When monoclinic Sr2VO(PO4)2 in Cc is calculated with r2SCAN+U shifted to the HSE06 gap, the refractive index in the long-wavelength limit is 1.81, the electronic dielectric constant is 3.26, the real part of the complex refractive index at 589 nm is 1.84, the birefringence in the long-wavelength limit is 0.113, the birefringence value (Δn) at λ = 589 nm is 0.129 and the reciprocal dispersive power is 33.
We ran r2SCAN+U shifted to the HSE06 gap on cubic Ca3Cr2Si3O12 in Ia-3d and found that its refractive index in the long-wavelength limit is 1.80, its electronic dielectric constant is 3.26, its real part of the complex refractive index at 589 nm is 1.83, its reciprocal dispersive power is 52, its lowest photon energy with direct absorption coefficient α_dir ≥ 1 μm⁻¹ is 5.44 eV and its calculated offset of the absorption onset above the band gap is 0.08 eV. Experimentally, it has a refractive index of 1.86 (uvarovite, at 589 nm).
When monoclinic SrDyAgSe3 in P21/m is calculated with r2SCAN+rVV10 shifted to the HSE06 gap, the refractive index in the long-wavelength limit is 2.55, the electronic dielectric constant is 6.49, the real part of the complex refractive index at 589 nm is 2.79, the birefringence in the long-wavelength limit is 0.027, the birefringence value (Δn) at λ = 589 nm is 0.118 and the lowest photon energy with direct absorption coefficient α_dir ≥ 1 μm⁻¹ is 2.29 eV.
When orthorhombic Li3TaO4 in Pmn21 is calculated with r2SCAN shifted to the HSE06 gap, the refractive index in the long-wavelength limit is 1.77, the electronic dielectric constant is 3.14, the real part of the complex refractive index at 589 nm is 1.80, the birefringence in the long-wavelength limit is 0.008, the birefringence value (Δn) at λ = 589 nm is 0.009 and the reciprocal dispersive power is 48.
We ran r2SCAN shifted to the HSE06 gap on triclinic Cu2F5 in P-1 and found that its refractive index in the long-wavelength limit is 3.27, its electronic dielectric constant is 10.7, its real part of the complex refractive index at 589 nm is 2.14, its birefringence in the long-wavelength limit is 1.741, its birefringence value (Δn) at λ = 589 nm is 0.485 and its lowest photon energy with direct absorption coefficient α_dir ≥ 1 μm⁻¹ is 0.61 eV.
When trigonal Mg2In2SeS4 in P-3m1 is calculated with r2SCAN+rVV10 shifted to the HSE06 gap, the refractive index in the long-wavelength limit is 2.39, the electronic dielectric constant is 5.72, the real part of the complex refractive index at 589 nm is 2.58, the birefringence in the long-wavelength limit is 0.184, the birefringence value (Δn) at λ = 589 nm is 0.377 and the lowest photon energy with direct absorption coefficient α_dir ≥ 1 μm⁻¹ is 2.15 eV.
We ran r2SCAN+U shifted to the HSE06 gap on monoclinic CaCoF5 in Cm and found that its refractive index in the long-wavelength limit is 1.54, its electronic dielectric constant is 2.38, its real part of the complex refractive index at 589 nm is 1.57, its birefringence in the long-wavelength limit is 0.075, its birefringence value (Δn) at λ = 589 nm is 0.085 and its reciprocal dispersive power is 31.
We ran r2SCAN+rVV10 shifted to the HSE06 gap on rhombohedral Pm2GeCl2 in R-3m and found that its refractive index in the long-wavelength limit is 3.63, its electronic dielectric constant is 13.2, its real part of the complex refractive index at 589 nm is 1.96, its birefringence in the long-wavelength limit is 1.299, its birefringence value (Δn) at λ = 589 nm is 1.611 and its lowest photon energy with direct absorption coefficient α_dir ≥ 1 μm⁻¹ is 0.83 eV.
When orthorhombic BaSrLaNbO6 in P222 is calculated with r2SCAN shifted to the HSE06 gap, the refractive index in the long-wavelength limit is 2.04, the electronic dielectric constant is 4.14, the real part of the complex refractive index at 589 nm is 2.08, the birefringence in the long-wavelength limit is 0.006, the birefringence value (Δn) at λ = 589 nm is 0.006 and the reciprocal dispersive power is 30.
We ran r2SCAN+U+rVV10 shifted to the HSE06 gap on cubic K6NiBr8 in Fm-3m and found that its refractive index in the long-wavelength limit is 1.63, its electronic dielectric constant is 2.65, its real part of the complex refractive index at 589 nm is 1.66, its reciprocal dispersive power is 32, its lowest photon energy with direct absorption coefficient α_dir ≥ 1 μm⁻¹ is 4.29 eV and its calculated offset of the absorption onset above the band gap is 0.36 eV.
We ran r2SCAN shifted to the HSE06 gap on cubic LiZrIrGe in F-43m and found that its refractive index in the long-wavelength limit is 3.83, its electronic dielectric constant is 14.7, its real part of the complex refractive index at 589 nm is 4.43, its lowest photon energy with direct absorption coefficient α_dir ≥ 1 μm⁻¹ is 2.72 eV, its calculated offset of the absorption onset above the band gap is 0.45 eV and its lowest photon energy with direct absorption coefficient α_dir ≥ 10 μm⁻¹ is 2.82 eV.
We ran r2SCAN shifted to the HSE06 gap on orthorhombic K2HI2O6Cl in Pca21 and found that its refractive index in the long-wavelength limit is 1.85, its electronic dielectric constant is 3.43, its real part of the complex refractive index at 589 nm is 1.90, its birefringence in the long-wavelength limit is 0.141, its birefringence value (Δn) at λ = 589 nm is 0.169 and its reciprocal dispersive power is 22. Experiment gives K2HI2O6Cl (phase not stated) a refractive index of 1.74 (at 1064 nm, middle principal value).
When triclinic Sr7V4Te12O41 in P-1 is calculated with r2SCAN shifted to the HSE06 gap, the refractive index in the long-wavelength limit is 2.00, the electronic dielectric constant is 3.98, the real part of the complex refractive index at 589 nm is 2.05, the birefringence in the long-wavelength limit is 0.084, the birefringence value (Δn) at λ = 589 nm is 0.095 and the reciprocal dispersive power is 24.
When K2HfSnTe4 in P2/m is calculated with r2SCAN shifted to the HSE06 gap + spin-orbit coupling, the refractive index in the long-wavelength limit is 3.34, the electronic dielectric constant is 11.1, the birefringence in the long-wavelength limit is 1.078, the birefringence value (Δn) at λ = 589 nm is 0.526, the lowest photon energy with direct absorption coefficient α_dir ≥ 1 μm⁻¹ is 1.14 eV and the calculated offset of the absorption onset above the band gap is 0.82 eV.
We ran r2SCAN+rVV10 shifted to the HSE06 gap on rhombohedral Li2AgScBr6 in R3 and found that its refractive index in the long-wavelength limit is 1.98, its electronic dielectric constant is 3.91, its real part of the complex refractive index at 589 nm is 2.04, its birefringence in the long-wavelength limit is 0.008, its birefringence value (Δn) at λ = 589 nm is 0.013 and its reciprocal dispersive power is 20.
When monoclinic C14H12CoN4O5 in C2/m is calculated with r2SCAN+rVV10 shifted to the HSE06 gap, the refractive index in the long-wavelength limit is 1.83, the electronic dielectric constant is 3.35, the real part of the complex refractive index at 589 nm is 1.97, the birefringence in the long-wavelength limit is 0.559, the birefringence value (Δn) at λ = 589 nm is 0.755 and the lowest photon energy with direct absorption coefficient α_dir ≥ 1 μm⁻¹ is 2.27 eV.